1. pristine Ir(111), Cl atom (bonded to Mo, and to Ir of the surface; Cl-Mo 2.57 Å, Cl-surface Ir 2.39 Å; one of 2 alike) of intact adsorbed MoCl5, coverage 0.98 per nm²: r2SCAN ΔSCF on r2SCAN+rVV10 geometries (remark: not checked against measurements; may be in another magnetic state) core-level Cl 2p3/2 binding-energy shift (relative to Cl bonded to H in gaseous HCl, after adding the adsorbate-free surface's work function) -4.11 eV, initial-state part of the Cl 2p3/2 shift (relative to Cl bonded to H in gaseous HCl, after adding the adsorbate-free surface's work function) 0.68 eV, final-state (screening) part of the Cl 2p3/2 shift (relative to Cl bonded to H in gaseous HCl, after adding the adsorbate-free surface's work function) -4.79 eV
2. Mo(110), with half a layer of O in threefold hollows (2×1), F atom (bonded to Si; F-Si 1.61 Å) of intact adsorbed SiF4, coverage 0.89 per nm²: PBEsol ΔSCF on r2SCAN+rVV10 geometries (remark: its lab check passed, but had no case like this; partly dissociated, with a bond stretched by over 18%; at best metastable, as a reacted form is lower) core-level F 1s binding energy (from the Fermi level, calibrated to one measured line) 685.43 eV
3. a free-standing (110) film of 8 cation layers cut from monoclinic (P21/c) ZrO2, with 2 × (O replaced by 2 F) on each face per 39 Å² cell: r2SCAN+rVV10 (remark: not checked against measurements; the k-mesh can miss a band edge) electron affinity (from the bulk band edge, mean of both faces) 5.51 eV
4. reaction [Ru(H2O)6]²⁺ + C2H4NO2⁻ ⇌ [Ru(C2H4NO2)(H2O)4]⁺ + 2 H2O in aqueous solution, ligand, in any protonation state: glycinate: ωB97M-V/SMD//B3LYP-D4 with 12 explicit outer waters (remark: this method missed its lab check; the method's mean absolute error on like measurements is 1.8 log units; a structure keeps a stray imaginary mode) log10 of the binding constant at 25 °C 11.2, standard Gibbs energy of reaction at 25 °C -63.7 kJ/mol
5. interfacial B in the Mo(110)/N-TiN(111) coincidence interface (N-terminated TiN), one solute atom per 0.98 nm², matched at 14:13 surface cells, rotated by 0.8°, TiN strained by 0.2% and -2.7%: r2SCAN meta-GGA (remark: this method missed its lab check; an idealized interface, with no sites tried inside the TiN; the fracture surfaces are metastable) Rice-Wang change in the work of separation per solute atom (negative if embrittling) (solute on the Mo fracture surface) -1.14 eV, change in the work of separation per area (solute on the Mo fracture surface) -0.19 J/m²
6. HCl-mediated Ge–O bond scission in the GeO2 model cluster Ge(OH)3-OGe(OH)3 in water, 3 further explicit waters, etchant at 1 mol/L, its parts already together, associative path: PBE0-D3(BJ)/SMD//B3LYP-D4 (remark: this method missed its lab check) Gibbs energy barrier at 25 °C (largest rise from the reactants or any minimum reached first) 26.8 kJ/mol, log10 of the Eyring rate per bond in s⁻¹ (25 °C, 1 mol/L of preassociated etchant) 8.1
7. fully strained Al0.5Ga0.5N epilayer on GaN(0001), Ga atom (bonded to 4 N at 1.95 to 1.97 Å; 1.0 Å into the Al0.5Ga0.5N from the interface at the N face (000-1) of GaN) in a stack: HSE06 ΔSCF (remark: atoms' shifts narrowly missed their lab check; one small model of the interface; the alloy is an ordered stand-in; includes this model's interface dipole) core-level Ga 2p binding-energy shift (relative to the mean line inside the GaN) 0.04 eV
8. organosilicate glass (SiCOH) with one methyl group to three Si (modelled as Si30C10O55H30), reaction Si-O + NH3 → Si-NH2 + H-O of one molecule with one Si-O bond, at one 1.63 Å bond picked for a low product, with the attacked Si bonded to 3 O and 1 C, and the leaving O to 2 Si at an angle of 151° to the bond: r2SCAN+rVV10 (remark: not checked against measurements; the glass is a bond-switching model) energy of the molecule beside the bond before it reacts (relative to the free gas and the empty glass) -0.27 eV